First-principles data

Compound	Space group	System	Method	Remark	Formation enthalpy [eV]
CsK2Br3	Immm, No. 71	neutral Cs on the K site (Cs_K), 30-atom cell, from the pure elements	HSE	-	-0.04
SrPdAuGa2	Cmme	neutral Au-on-Ga antisite (4-fold site), 30-atom cell, from the pure elements	r²SCAN	-	0.22
ordered GeS0.25Se0.75	Pc, No. 7	neutral Ge-site vacancy (V_Ge) (site 2 of 4), 32-atom cell, from the pure elements	vdW-DF-C09	doubtful: it includes the strain energy of another functional's geometry	1.62
Ga7As4Sb3	Cm, No. 8	neutral Ga-site vacancy (V_Ga) (site 3 of 7), 28-atom cell, from the pure elements	r²SCAN	doubtful	2.99
Pb2HfTiO6	Cm, No. 8	neutral O-site vacancy (V_O) (site 1 of 4), 30-atom cell, from the pure elements	r²SCAN	-	4.97
spinel CdIn2O4	-	neutral interstitial Ti atom (Ti_i), 28-atom cell, from the pure elements	r²SCAN	doubtful: it includes the strain energy of another functional's geometry	1.20
TaCo	P63/mmc	neutral Ta-on-Co antisite, 36-atom cell, Co-rich	r2SCAN+rVV10	doubtful: it includes the strain energy of another functional's geometry	0.91
In2Ga3AsSb4	Imm2, No. 44	neutral In-site vacancy (V_In) (next to 2 As and 2 Sb), 30-atom cell, from the pure elements	GGA-PBEsol	-	2.27
SrAg2InGa	Imm2, No. 44	neutral Sr-site vacancy (V_Sr), 25-atom cell, from the pure elements	r²SCAN	-	3.20
In6P2AsSb3	Pmm2	neutral In vacancy (site 1 of 6), 24-atom cell, from the pure elements	MS-B86bl	doubtful: it includes the strain energy of another functional's geometry	3.85
Mn5Si	P-62m, No. 189	neutral Si on the Mn site (Si_Mn) (next to 10 Mn and 2 Si), 36-atom cell, Mn-rich	HSE	doubtful: it includes the strain energy of another functional's geometry	-12.40
Na3AuIn2	Fd-3m, No. 227	neutral Au-site vacancy (V_Au), 24-atom cell, from the pure elements	optB88-vdW	doubtful: it includes the strain energy of another functional's geometry	1.31
LaAu7Zn5	C2, No. 5	neutral Au-site vacancy (V_Au) (next to 9 Au, 1 La and 4 Zn), 26-atom cell, from the pure elements	N12	doubtful: it includes the strain energy of another functional's geometry	1.05
Pd5AuCu2	I4/mmm, No. 139	neutral interstitial N atom (N_i), 32-atom cell, from the pure elements	optB88-vdW	doubtful: it includes the strain energy of another functional's geometry	1.54
MoMn2B4	Immm, No. 71	neutral B-site vacancy (V_B) (3-fold site), 35-atom cell, from the pure elements	r2SCAN+rVV10	doubtful: it includes the strain energy of another functional's geometry	0.33
FePdNi6	P-6m2, No. 187	neutral Fe on the Ni site (Fe_Ni) (site 1 of 2), 24-atom cell, from the pure elements	GGA-PBEsol	-	-0.17
Sn2GeSiO8	Imm2, No. 44	neutral interstitial F atom (F_i), 36-atom cell, from the pure elements	r²SCAN	-	1.44
Sc2HfZr4Ti	P4/mmm, No. 123	neutral Sc-site vacancy (V_Sc) (next to 4 Hf and 8 Zr), 32-atom cell, from the pure elements	r²SCAN	-	2.37
AA-stacked graphite (C)	-	neutral interstitial H atom (H_i), 72-atom cell, from the pure elements	rev-vdW-DF2	-	2.80
MoCr2	Fd-3m	neutral Mo-on-Cr antisite, 24-atom cell, Mo-rich	r²SCAN	-	0.84
ordered ZnS0.125Se0.875	P1, No. 1	neutral Se self-interstitial (Se_i), 32-atom cell, from the pure elements	HSE	doubtful: it includes the strain energy of another functional's geometry	2.53
CuAlSeTe	I2_12_12_1, No. 24	neutral Te-site vacancy (V_Te), 32-atom cell, from the pure elements	LDA	doubtful: it includes the strain energy of another functional's geometry	3.10
Sc2Zn3Al	P63/mmc	neutral Al-on-Sc antisite, 36-atom cell, from the pure elements	HSE	doubtful: it includes the strain energy of another functional's geometry	0.98
La2Au7Al3	P2/m	neutral Au vacancy (site 5 of 5), 24-atom cell, from the pure elements	r2SCAN+SOC	doubtful: it includes the strain energy of another functional's geometry	1.14